compound; case; functional; quadrupole coupling eQVzz/h of ⁷⁵As [MHz]; net spin on the atom (in its Voronoi cell) [electrons]
gallium arsenide; nearest-neighbor O_As–V_Ga pair, charge 0, spin 1, about Cs symmetry, nucleus: As with 3 Ga at 2.44 to 2.47 Å, 3.61 Å from the atom with the most spin; r²SCAN on HSE06 geometries; 61.2; 0.331